First-principles data

1. tetragonal Hf2Ni2Pt (space group P4/mbm): r2SCAN mean Hf Bader volume 12.8 Å³, mean Ni Bader volume 14.5 Å³, mean Pt Bader volume 22.3 Å³
2. rhombohedral CdZn3Al8S16 (space group R3m): r2SCAN mean Cd Bader volume 18.9 Å³, mean Zn Bader volume 13.5 Å³, mean Al Bader volume 4.6 Å³, mean S Bader volume 26.1 Å³
3. Cs2KU2O7 (space group Cmcm): r2SCAN+U mean Cs Bader volume 34.0 Å³, mean K Bader volume 18.3 Å³, mean U Bader volume 14.8 Å³, mean O Bader volume 15.5 Å³
4. hexagonal Sc3Ru2PtGa3 (space group P-62m): r2SCAN mean Sc Bader volume 10.7 Å³, mean Ru Bader volume 24.1 Å³, mean Pt Bader volume 23.4 Å³, mean Ga Bader volume 16.1 Å³
5. tetragonal SrScGa (space group P4/nmm): r2SCAN mean Sr Bader volume 23.9 Å³, mean Sc Bader volume 14.4 Å³, mean Ga Bader volume 47.7 Å³
6. monoclinic Zn2WMoO6 (space group P2_1/c): r2SCAN+U mean Zn Bader volume 9.3 Å³, mean W Bader volume 9.7 Å³, mean Mo Bader volume 12.2 Å³, mean O Bader volume 11.3 Å³
7. AcTiAsO2 (space group Cmcm): r2SCAN mean Ac Bader volume 20.8 Å³, mean Ti Bader volume 9.3 Å³, mean As Bader volume 28.1 Å³, mean O Bader volume 13.2 Å³
8. Ni5Pt2Sb (space group Fmmm): r2SCAN mean Ni Bader volume 10.7 Å³, mean Pt Bader volume 16.8 Å³, mean Sb Bader volume 16.0 Å³